DFT (PBE) gives AuAl in R-3m, #166 a formation enthalpy of -0.30 eV atom⁻¹. In the lab, AuAl (β) shows a formation enthalpy of -77.4 kJ/mol, or -0.401 eV/atom.

MACE-MPA-0 (machine-learned potential) gives MnCoNi6 in R-3m a formation enthalpy of 0.05 eV atom⁻¹.

DFT (PBEsol) gives Fe3NiB2 in Fmm2 a formation enthalpy of -0.34 eV atom⁻¹.

PBEsol+D3(BJ) gives In3Na5O4 in P2, #3 (remark: doubtful: it includes the strain energy of another functional's geometry) a formation enthalpy of -1.07 eV atom⁻¹.

SCAN predicts that NbWB4 in P-6m2, #187 (remark: doubtful: it includes the strain energy of another functional's geometry) has a formation enthalpy of -0.44 eV atom⁻¹.

DFT (PBE) gives cubic lead hafnium oxide (remark: doubtful: it includes the strain energy of another functional's geometry) a formation enthalpy of -2.45 eV atom⁻¹.

DFT (PBEsol) gives Zr4HfO10 in Immm, #71 a formation enthalpy of -3.48 eV atom⁻¹.

MACE-MPA-0 (machine-learned potential) predicts that Mn5Co4Ni in P4/mmm, #123 has a formation enthalpy of -0.06 eV atom⁻¹.

r2SCAN meta-GGA predicts that tetragonal tin(II) oxide (remark: doubtful: it includes the strain energy of another functional's geometry) has a formation enthalpy of -1.39 eV atom⁻¹. As measured, it has a formation enthalpy of -68.4 kcal/mol (single crystal, 298 K).

r²SCAN+D3(BJ) gives RbNa3O2 in P6/mmm, #191 (remark: doubtful: it includes the strain energy of another functional's geometry) a formation enthalpy of -1.12 eV atom⁻¹.

DFT (PBEsol) gives a two-dimensional (2D) nanosheet of ZrSnSe4 a formation enthalpy of -0.77 eV atom⁻¹.

r2SCAN meta-GGA predicts that rhombohedral barium metatitanate has a formation enthalpy of -3.41 eV atom⁻¹. When BaTiO3 (P4mm) is measured, the formation enthalpy is -1659.8 kJ/mol (298 K).